DFT results

Task: estimate the r²SCAN result for cobalt monoboride in No. 62.
Answer: bulk modulus 326 GPa

Task: estimate the GGA-PBEsol result for Sr5CaSn10 in No. 38.
Answer: bulk modulus 37 GPa

Q: What does MACE-MPA-0 (machine-learned potential) give for Fe3PtNi2 in No. 51?
A: The bulk modulus is 185 GPa.

Q: What does PET-OMAD-S (machine-learned potential) give for Zr3TaC2N2 in No. 166?
A: The bulk modulus is 246 GPa.

Q: What does SevenNet-0 (machine-learned potential) give for Sc2Zr2Se5S in Pm?
A: The bulk modulus is 30 GPa.

Q: What does GGA-PBEsol give for Rb2Al2Se3S in No. 1?
A: The bulk modulus is 16 GPa.

Task: estimate the GGA-PBEsol result for Nb3Mo13 in No. 221.
Answer: bulk modulus 263 GPa

Q: What does SevenNet-l3i5+D3(BJ) (machine-learned potential) give for SnPtO4 in No. 12?
A: The bulk modulus is 69 GPa.

Q: What does PET-MAD-S 1.6 (machine-learned potential) give for Cs2SnCl2At2 in I4/mmm?
A: The bulk modulus is 14 GPa.

Task: estimate the PET-OMAD-S (machine-learned potential) result for Sc2PdAg in Fm-3m.
Answer: bulk modulus 101 GPa

Task: estimate the PET-OMat-S (machine-learned potential) result for Zr3Au2Zn4 in No. 12.
Answer: bulk modulus 109 GPa

Task: estimate the MACE-MPA-0 (machine-learned potential) result for Zn3Hg2Se2Te3 in No. 44.
Answer: bulk modulus 42 GPa